{"formula": "bare Ru(0001) versus 4H-SiC(0001), with one OH on each top Si atom", "case": "initial uptake of tricarbonyl(trimethylenemethane)ruthenium after the inhibitor (dimethylamino)trimethylsilane (100 Pa; a full layer wherever it stays), precursor at 10 Pa", "xc": "transition-state theory on r2SCAN+rVV10 (no better than guessing on published processes)", "remark": "this method missed its lab check on sticking probabilities; first steps on ideal surfaces, not a film's selectivity; this approach missed its lab check on selectivity; uptake on Ru(0001) is rough; uptake on hydroxylated SiC may be too high", "base-10 logarithm of the Ru(0001)-to-hydroxylated-SiC uptake rate ratio at 150 °C": 6.5, "base-10 logarithm of the Ru(0001)-to-hydroxylated-SiC uptake rate ratio at 250 °C": 4.9, "base-10 logarithm of the Ru(0001)-to-hydroxylated-SiC uptake rate ratio at 350 °C": 3.8}